First-principles data

tetragonal C3 Si2 (I$\bar{4}$m2) / r²SCAN / calculated smallest valence-to-conduction band gap at the same k-point 1.928 eV
rhombohedral InAl$_{3}$O$_{6}$ (indium aluminum oxide) (R$\bar{3}$) / GGA-PBEsol (remark: without LO-TO splitting) / top zone-centre optical mode 707 cm⁻¹
tetragonal Zn-Ni-Au compound Zn$_{4}$NiAu (P4/mmm), on the lattice of Pt4NiAu / HSE / minimum optical phonon frequency ω$_{min}$ at the Γ point (imaginary modes negative) 32.16 cm⁻¹
orthorhombic Mg1 Pb2 S1 Se2 (Imm2) / r²SCAN (remark: without LO-TO splitting) / top zone-centre optical mode 217 cm⁻¹
tetragonal Ag1 Cu1 Hg1 S4 Sn1 (I$\bar{4}$) / PET-MAD-S 1.6 (machine-learned potential) (remark: without LO-TO splitting) / top zone-centre optical mode 317 cm⁻¹
rhombohedral MgIn$_{2}$HfO$_{6}$ (magnesium indium hafnium oxide) (R3) / GGA-PBEsol / single-crystal elastic constant C33 220.6 GPa / single-crystal elastic constant C44 65.90 GPa / ν (Hill average) 0.311 / longitudinal sound velocity v$_{l}$ (polycrystalline) 5.875 km s⁻¹ / transverse wave speed c$_{T}$ in a polycrystalline solid 3.074 km s⁻¹ / Debye temperature Θ$_{D}$ from the average sound velocity 446.4 K
monoclinic Cu2 Ga2 Se1 Te3 (C2) / r²SCANh (remark: doubtful: it includes the strain energy of another functional's geometry) / mixing energy relative to CuGaSe$_{2}$ and CuGaTe$_{2}$ in the I$\bar{4}$2d structure 12.31 meV/atom
monoclinic Lu$_{3}$AgO$_{6}$ (lutetium silver oxide) (P2/m) / r²SCAN / calculated E$_{gap}$ 1.2 eV
tetragonal Ba$_{4}$Sr$_{2}$ZrO$_{8}$ (barium strontium zirconium oxide) (I4/mmm) / SevenNet-0 (machine-learned potential) / transverse wave speed c$_{T}$ in a polycrystalline solid 2.691 km s⁻¹ / Debye temperature Θ$_{D}$ from the average sound velocity 327.8 K
cubic Li-Ru-In compound Li$_{2}$RuIn (F$\bar{4}$3m) / LDA / single-crystal elastic constant C44 56.46 GPa / ν (Hill average) 0.349
monoclinic Lu4 S4 Se1 Te1 (C2/m) / HLE17 / electron effective mass 0.44 m_e
orthorhombic TiNbSi$_{2}$ (titanium niobium silicide) (Immm) / MACE-MPA-0 (machine-learned potential) / E$_{f}$ -0.5 eV atom⁻¹
rhombohedral Se1 Sr2 Te1 (R$\bar{3}$m) / HSE / calculated E$_{gap}$ 2.6 eV
rhombohedral Sn$_{2}$ZrSe$_{6}$ (tin zirconium selenide) (R$\bar{3}$) / rVV10 / density of states within about 0.2 eV of the Fermi energy 0.344 states/eV per atom / polycrystalline shear modulus in the Voigt-Reuss-Hill approximation 12.76 GPa / VRH Young's modulus 33.99 GPa / single-crystal elastic constant C11 77.76 GPa / single-crystal elastic constant C12 29.51 GPa / single-crystal elastic constant C13 22.35 GPa
trigonal Al4 B1 In1 P6 (P3m1) / HLE17 / electron effective mass 0.17 m_e
Ta2Nb4C3 (P3m1) / r²SCAN+SOC / E$_{f}$ -0.7 eV atom⁻¹
cubic CdY$_{3}$C (cadmium yttrium carbide) (Pm$\bar{3}$m) / r²SCAN / volume 24 Å³ per atom
rhombohedral Ir4 P4 S1 Te3 (R3), +3% biaxial strain in the (0001) plane, other dimensions held / GGA-PBEsol (remark: without LO-TO splitting) / top zone-centre optical mode 367 cm⁻¹
orthorhombic YC$_{2}$ (yttrium carbide) (Fmmm) / vdW-DF2 / density of states within about 0.4 eV of the Fermi energy 0.271 states/eV per atom
tetragonal O4 Si1 Sn1 (I$\bar{4}$), +1.5% biaxial strain in the (001) plane / r²SCAN / minimum optical phonon frequency ω$_{min}$ at the Γ point (imaginary modes negative) 120.7 cm⁻¹
Ag3TeO4F (P-43m) / r²SCAN (remark: doubtful) / E$_{f}$ -0.7 eV atom⁻¹
trigonal N2 Si1 Zn1 (P3m1), +1.5% uniaxial strain along [11-20], other dimensions held / LDA / calculated E$_{gap}$ 0.8 eV
cubic TlZnF$_{3}$ (thallium zinc fluoride) (Pm$\bar{3}$m) / PET-MAD-S 1.6 (machine-learned potential) / lattice thermal conductivity at 300 K, averaged over x, y and z 2.136 W m-1 K-1 / Tr(κ$_{L}$)/3 at 300 K with zero isotopic mass variance 2.145 W m-1 K-1
tetragonal CsNaOsO$_{4}$ (cesium sodium osmium oxide) (I$\bar{4}$), -1.5% biaxial strain in the (100) plane / DSH / calculated smallest valence-to-conduction band gap at the same k-point 5.133 eV
cubic C1 Hf3 N3 Zr1 (Pm$\bar{3}$m), +1.6% biaxial strain in the (110) plane, other dimensions held / r²SCAN+SOC / density of states within about 0.2 eV of the Fermi energy 0.280 states/eV per atom
trigonal Ag-Cu-Al compound Ag$_{2}$CuAl$_{9}$ (P$\bar{3}$m1) / HSE12s (remark: doubtful) / density of states within about 0.4 eV of the Fermi energy 0.269 states/eV per atom
Ti3NbAl4 (C2/m) / PET-OMAD-S (machine-learned potential) / volume 16 Å³ per atom
rhombohedral Cl1 Cs1 H1 Rb1 (R3m) / GGA-PBEsol / volume 33 Å³ per atom
tetragonal SrWS$_{4}$ (strontium tungsten sulfide) (I4$_{1}$/a) / mBEEF / E$_{f}$ -1.1 eV atom⁻¹
hexagonal Ba-Ag-Al compound BaAg$_{2}$Al$_{3}$ (P6/mmm) / GGA-PBEsol / minimum optical phonon frequency ω$_{min}$ at the Γ point (imaginary modes negative) 89.54 cm⁻¹ / e-ph resistivity at 300 K (I ∥ ab) 19.59 μΩ-cm / c-axis resistivity due to electron-phonon scattering at 300 K 12.65 μΩ-cm / dimensionless electron–phonon coupling λ$_{el}$-ph 0.369 / electron mean free path (EMFP) at 300 K 10.30 nm
tetragonal Rb$_{2}$PdF$_{5}$ (rubidium palladium fluoride) (P4/mmm), +1.2% biaxial strain in the (100) plane / r²SCAN / minimum optical phonon frequency ω$_{min}$ at the Γ point (imaginary modes negative) 51.76 cm⁻¹
chalcopyrite MgSiSb$_{2}$ / LDA / volume 29 Å³ per atom